crystal  symmetry  case  theory  remark  surface energy [J/m²]
Ni$_{3}$Cu(010) surface  #12  6.2 Å thin film  HISS  doubtful: it includes the strain energy of another functional's geometry  1.69
Ti$_{2}$TaAl$_{3}$(010) surface  #65  11.9 Å thin film  MS-B86bl  doubtful: it includes the strain energy of another functional's geometry  1.66